* MgO (Fm-3m), Li on Mg's site next to N on O's site, charge -1, spin 1/2, about C4v symmetry, nucleus: Mg with 5 O at 2.08 to 2.15 Å and 1 N at 2.10 Å, 2.1 Å from the atom with the most spin, mean of 4 alike: DD-PBE0 on HSE06 geometries (remark: the isotropic part lacks core polarization) isotropic HFCC of magnesium-25 3.78 MHz, anisotropic ²⁵Mg hyperfine coupling constant b (A∥ = a + 2b) -0.19 MHz
* baddeleyite-type HfO₂, Mg-Sn pair (Mg_Hf–Sn_Hf), charge -1, spin 1/2, about C1 symmetry, nucleus: Mg with 6 O at 2.01 to 2.25 Å, part of the defect, 2.17 Å from the atom with the most spin: hybrid DFT (HSE06) (remark: this charge is never the stable one; the isotropic part lacks core polarization) isotropic HFCC of magnesium-25 2.00 MHz, anisotropic ²⁵Mg hyperfine coupling constant b (A∥ = a + 2b) -0.25 MHz
* cubic BN (F4̄3m), Mg-vacancy pair (Mg_B–V_B), charge -1, spin 1/2, about C1 symmetry, nucleus: Mg with 4 N at 1.86 to 1.97 Å, part of the defect, 2.81 Å from the atom with the most spin: hybrid DFT (HSE06) (remark: the ground state is unsure; the isotropic part lacks core polarization) isotropic HFCC of magnesium-25 0.06 MHz, anisotropic ²⁵Mg hyperfine coupling constant b (A∥ = a + 2b) -0.12 MHz
* wurtzite AlN (P63mc), Mg on Al's site next to interstitial H, charge +1, spin 1/2, about Cs symmetry, nucleus: Mg with 4 N at 1.98 to 2.23 Å, part of the defect, 2.23 Å from the atom with the most spin: r2SCAN on HSE06 geometries (remark: the isotropic part lacks core polarization) isotropic HFCC of magnesium-25 7.59 MHz, anisotropic ²⁵Mg hyperfine coupling constant b (A∥ = a + 2b) -1.50 MHz
* bixbyite In2O3 (Ia-3), Mg on In's site next to N on O's site, charge +2, spin 1, on the In site with 6 O at a mean 2.19 Å, about C1 symmetry, nucleus: Mg with 5 O at 1.99 to 2.16 Å and 1 N at 2.33 Å, part of the defect, 2.33 Å from the atom with the most spin: hybrid DFT (HSE06) (remark: the isotropic part lacks core polarization) isotropic HFCC of magnesium-25 1.92 MHz, anisotropic ²⁵Mg hyperfine coupling constant b (A∥ = a + 2b) -0.16 MHz
* gallium nitride GaN, Mg-Mg pair (Mg_Ga–Mg_Ga), charge -1, spin 1/2, about Cs symmetry, nucleus: Mg with 4 N at 2.00 to 2.14 Å, part of the defect, 2.14 Å from the atom with the most spin: DD-PBE0 on HSE06 geometries (remark: the isotropic part lacks core polarization) isotropic HFCC of magnesium-25 5.28 MHz, anisotropic ²⁵Mg hyperfine coupling constant b (A∥ = a + 2b) -1.47 MHz
* sapphire (Al₂O₃), Mg-Mg pair (Mg_Al–Mg_Al), charge -1, spin 1/2, about C1 symmetry, nucleus: Mg with 6 O at 1.91 to 2.29 Å, part of the defect, 2.29 Å from the atom with the most spin: DD-PBE0 on HSE06 geometries (remark: the isotropic part lacks core polarization) isotropic HFCC of magnesium-25 2.31 MHz, anisotropic ²⁵Mg hyperfine coupling constant b (A∥ = a + 2b) -0.49 MHz
* diamond (C), Mg-Sn pair (Mg_C–Sn_C), charge +2, spin 1, about C3v symmetry, nucleus: Mg with 9 C at 1.82 to 2.05 Å and 1 Sn at 2.25 Å, part of the defect, 3.73 Å from the atom with the most spin: hybrid DFT (HSE06) (remark: probably depends on the cell's size; the isotropic part lacks core polarization) isotropic HFCC of magnesium-25 1.68 MHz, anisotropic ²⁵Mg hyperfine coupling constant b (A∥ = a + 2b) 0.56 MHz